Computed values

DFT-HSE06 run on trigonal PbHgSSe (P3m1) finished: theoretical band gap = 1.17 eV
PBEsol+SOC run on tetragonal ScCu2O4 (I4_1/a), on the lattice of GdCu2O4 finished: net spin moment = 0.11 μB/atom
DFT-HSE06 run on Sr5Ge3O8 (I4mm) finished: theoretical lowest direct bandgap = 2.527 eV, median ħω of optical transitions = 6.956 eV
revTPSS run on tetragonal La5CoSn (P4/mmm), -3.6% biaxial strain in the (001) plane finished: volume per atom = 27.5 A^3/atom
evGW@r2SCAN run on orthorhombic Mg5BeNiO8 (Immm) finished: theoretical band gap = 5.22 eV
DFT-r2SCAN run on orthorhombic Nb3B4 (Immm), +1.6% biaxial strain in the (010) plane finished: D(E) averaged from about 0.2 eV below to about 0.2 eV above EF = 0.279 states/eV per atom, strain energy = 9.378 meV atom⁻¹, average in-plane stress (tensile positive) = 8.985 GPa
SCAN run on tetragonal PbHg4S5 (I4/mmm), at 2 GPa finished: D(E) averaged from about 0.2 eV below to about 0.2 eV above EF = 0.278 states/eV per atom
DFT-PBEsol run on Ge5Si8C (R3m) finished: D(E) averaged from about 0.4 eV below to about 0.4 eV above EF = 0.086 states/eV per atom